First-principles data

With DFT (r2SCAN), we obtain for MgPtMoO₆ in No. 113 a ΔH_f of -1.81 eV per atom.

Calculations on Li₂SrMo₆Se₆S₂ in No. 1 with r2SCAN+rVV10 yield a ΔH_f of -0.99 eV per atom.

With DFT (r2SCAN), we obtain for Y₄NiAu₃Pb₄ in No. 215 a ΔH_f of -0.75 eV per atom.

Calculations on Pr₈BiV₄O₂₀(AsO₄)₃ in No. 121 with DFT (r2SCAN) yield a ΔH_f of -2.83 eV per atom.

With DFT (r2SCAN), we obtain for RbLiHfS₃ in No. 63 a ΔH_f of -1.73 eV per atom.

With r2SCAN+rVV10, we obtain for thorium diselenide (ThSe₂) in No. 164 a ΔH_f of -1.90 eV per atom.

With DFT (r2SCAN), we obtain for LiMn2Si2Te6 in P312 a ΔH_f of -0.39 eV per atom.

Calculations on Nb2O5 in P21212 with DFT (r2SCAN) yield a ΔH_f of -2.85 eV per atom. In the lab, Nb2O5 (phase not stated) shows a formation enthalpy of -1898.7 kJ/mol.

Calculations on Hf₃GeO₈ in No. 121 with hybrid DFT (HSE06) yield a ΔH_f of -3.15 eV per atom.

Calculations on TiNiPd₂ in No. 194 with DFT (r2SCAN) yield a ΔH_f of -0.55 eV per atom.

With DFT (r2SCAN), we obtain for Ag4Ru6O19 in I23 a ΔH_f of -0.72 eV per atom.

With DFT (r2SCAN), we obtain for CoPt₃As₈ in No. 148 a ΔH_f of -0.47 eV per atom.